Simulation summary

SrPd2Ge (space group Pnma) / r²SCAN / plasma frequency: 3.41 eV / rms Fermi velocity: 4.71 ×10⁵ m/s / resistivity times mean free path: 21.1 ×10⁻¹⁶ Ω m² / lowest plasma frequency: 2.89 eV / highest plasma frequency: 4.12 eV / resistivity times mean free path along best axis: 15.1 ×10⁻¹⁶ Ω m²
Sn5Sc (space group Cmmm) / r²SCAN / plasma frequency: 6.46 eV / rms Fermi velocity: 8.45 ×10⁵ m/s / resistivity times mean free path: 10.7 ×10⁻¹⁶ Ω m² / lowest plasma frequency: 5.90 eV / highest plasma frequency: 7.14 eV / resistivity times mean free path along best axis: 8.84 ×10⁻¹⁶ Ω m²
InAgCuZr (space group F-43m) / r²SCAN / plasma frequency: 5.01 eV / rms Fermi velocity: 7.09 ×10⁵ m/s / resistivity times mean free path: 13.9 ×10⁻¹⁶ Ω m²
Zn12In (space group I4/mmm) / r²SCAN / plasma frequency: 8.12 eV / rms Fermi velocity: 11.7 ×10⁵ m/s / resistivity times mean free path: 9.18 ×10⁻¹⁶ Ω m² / lowest plasma frequency: 7.99 eV / highest plasma frequency: 8.35 eV / resistivity times mean free path along best axis: 9.08 ×10⁻¹⁶ Ω m²
AlNi3Y2Ge4 (space group P-4m2) / r²SCAN / plasma frequency: 4.38 eV / rms Fermi velocity: 5.86 ×10⁵ m/s / resistivity times mean free path: 16.0 ×10⁻¹⁶ Ω m² / lowest plasma frequency: 2.85 eV / highest plasma frequency: 4.98 eV / resistivity times mean free path along best axis: 12.8 ×10⁻¹⁶ Ω m²
Ag2BaSbSe4 (space group I222) / r²SCAN+rVV10 / plasma frequency: 0.75 eV / rms Fermi velocity: 1.92 ×10⁵ m/s / resistivity times mean free path: 215 ×10⁻¹⁶ Ω m² / lowest plasma frequency: 0.50 eV / highest plasma frequency: 0.85 eV / resistivity times mean free path along best axis: 171 ×10⁻¹⁶ Ω m²
Rh12RuFe3 (space group P4/mmm) / r²SCAN / plasma frequency: 4.48 eV / rms Fermi velocity: 3.57 ×10⁵ m/s / resistivity times mean free path: 9.57 ×10⁻¹⁶ Ω m² / lowest plasma frequency: 3.24 eV / highest plasma frequency: 4.98 eV / resistivity times mean free path along best axis: 7.77 ×10⁻¹⁶ Ω m²
Cr2NiS4 (space group Fd-3m) / r²SCAN / plasma frequency: 2.08 eV / rms Fermi velocity: 2.09 ×10⁵ m/s / resistivity times mean free path: 26.8 ×10⁻¹⁶ Ω m² / spin polarisation of current: 96 %
In2Y (space group Imma) / r²SCAN / plasma frequency: 3.97 eV / rms Fermi velocity: 5.12 ×10⁵ m/s / resistivity times mean free path: 17.1 ×10⁻¹⁶ Ω m² / lowest plasma frequency: 3.63 eV / highest plasma frequency: 4.40 eV / resistivity times mean free path along best axis: 13.4 ×10⁻¹⁶ Ω m²
ZnIr2Ca8 (space group Cm) / r²SCAN / plasma frequency: 2.28 eV / rms Fermi velocity: 3.37 ×10⁵ m/s / resistivity times mean free path: 33.4 ×10⁻¹⁶ Ω m² / lowest plasma frequency: 2.13 eV / highest plasma frequency: 2.40 eV / resistivity times mean free path along best axis: 31.1 ×10⁻¹⁶ Ω m²
Ag2Ba3Ge3 (space group Cmcm) / r²SCAN / plasma frequency: 1.96 eV / rms Fermi velocity: 2.72 ×10⁵ m/s / resistivity times mean free path: 39.5 ×10⁻¹⁶ Ω m² / lowest plasma frequency: 1.41 eV / highest plasma frequency: 2.73 eV / resistivity times mean free path along best axis: 23.2 ×10⁻¹⁶ Ω m²
Mo5WNb6 (space group Immm) / r²SCAN / plasma frequency: 7.74 eV / rms Fermi velocity: 8.33 ×10⁵ m/s / resistivity times mean free path: 7.14 ×10⁻¹⁶ Ω m² / lowest plasma frequency: 7.27 eV / highest plasma frequency: 8.19 eV / resistivity times mean free path along best axis: 6.42 ×10⁻¹⁶ Ω m²
Al6FeSi2 (space group P-62m) / r²SCAN / plasma frequency: 4.58 eV / rms Fermi velocity: 7.91 ×10⁵ m/s / resistivity times mean free path: 19.7 ×10⁻¹⁶ Ω m² / lowest plasma frequency: 3.16 eV / highest plasma frequency: 6.56 eV / resistivity times mean free path along best axis: 10.5 ×10⁻¹⁶ Ω m²
YBa2B18 (space group P4/mmm) / r²SCAN / plasma frequency: 3.00 eV / rms Fermi velocity: 8.17 ×10⁵ m/s / resistivity times mean free path: 46.1 ×10⁻¹⁶ Ω m² / lowest plasma frequency: 1.92 eV / highest plasma frequency: 3.42 eV / resistivity times mean free path along best axis: 36.2 ×10⁻¹⁶ Ω m²
Zr3Hf3Sc (space group P6_3/m) / r²SCAN / plasma frequency: 2.93 eV / rms Fermi velocity: 3.54 ×10⁵ m/s / resistivity times mean free path: 21.5 ×10⁻¹⁶ Ω m² / lowest plasma frequency: 2.77 eV / highest plasma frequency: 3.23 eV / resistivity times mean free path along best axis: 17.4 ×10⁻¹⁶ Ω m²
Sc5Mg4Rh (space group P4/mmm) / r²SCAN / plasma frequency: 3.62 eV / rms Fermi velocity: 3.69 ×10⁵ m/s / resistivity times mean free path: 15.2 ×10⁻¹⁶ Ω m² / lowest plasma frequency: 3.46 eV / highest plasma frequency: 3.69 eV / resistivity times mean free path along best axis: 14.9 ×10⁻¹⁶ Ω m²
RhPt4Cu3 (space group I4/mmm) / r²SCAN / plasma frequency: 4.52 eV / rms Fermi velocity: 4.40 ×10⁵ m/s / resistivity times mean free path: 12.7 ×10⁻¹⁶ Ω m² / lowest plasma frequency: 3.46 eV / highest plasma frequency: 4.97 eV / resistivity times mean free path along best axis: 11.1 ×10⁻¹⁶ Ω m²
CoNb2 (space group I4/mcm) / r²SCAN / plasma frequency: 3.73 eV / rms Fermi velocity: 3.21 ×10⁵ m/s / resistivity times mean free path: 12.6 ×10⁻¹⁶ Ω m² / lowest plasma frequency: 3.71 eV / highest plasma frequency: 3.74 eV / resistivity times mean free path along best axis: 11.6 ×10⁻¹⁶ Ω m²
ScZnSi (space group P63/mmc) / r²SCAN / plasma frequency: 4.60 eV / rms Fermi velocity: 6.00 ×10⁵ m/s / resistivity times mean free path: 14.2 ×10⁻¹⁶ Ω m² / lowest plasma frequency: 4.08 eV / highest plasma frequency: 5.50 eV / resistivity times mean free path along best axis: 10.2 ×10⁻¹⁶ Ω m²
TiHfAs (space group I4/mmm) / r²SCAN / plasma frequency: 3.75 eV / rms Fermi velocity: 4.63 ×10⁵ m/s / resistivity times mean free path: 16.8 ×10⁻¹⁶ Ω m² / lowest plasma frequency: 2.13 eV / highest plasma frequency: 4.34 eV / resistivity times mean free path along best axis: 12.7 ×10⁻¹⁶ Ω m²
Sr3Mg2In4 (space group C2/m) / r²SCAN / plasma frequency: 3.04 eV / rms Fermi velocity: 4.89 ×10⁵ m/s / resistivity times mean free path: 27.3 ×10⁻¹⁶ Ω m² / lowest plasma frequency: 2.65 eV / highest plasma frequency: 3.27 eV / resistivity times mean free path along best axis: 23.6 ×10⁻¹⁶ Ω m²
Ga2In5Ca4 (space group P2/m) / r²SCAN / plasma frequency: 4.85 eV / rms Fermi velocity: 6.85 ×10⁵ m/s / resistivity times mean free path: 15.7 ×10⁻¹⁶ Ω m² / lowest plasma frequency: 3.47 eV / highest plasma frequency: 6.48 eV / resistivity times mean free path along best axis: 9.76 ×10⁻¹⁶ Ω m²
Y4Ni3Ge8 (space group Pmm2) / r²SCAN / plasma frequency: 4.03 eV / rms Fermi velocity: 5.63 ×10⁵ m/s / resistivity times mean free path: 18.4 ×10⁻¹⁶ Ω m² / lowest plasma frequency: 2.14 eV / highest plasma frequency: 4.88 eV / resistivity times mean free path along best axis: 12.6 ×10⁻¹⁶ Ω m²
Zn2Au4CuGe (space group R-3m) / r²SCAN / plasma frequency: 7.18 eV / rms Fermi velocity: 10.9 ×10⁵ m/s / resistivity times mean free path: 10.9 ×10⁻¹⁶ Ω m² / lowest plasma frequency: 7.04 eV / highest plasma frequency: 7.26 eV / resistivity times mean free path along best axis: 10.8 ×10⁻¹⁶ Ω m²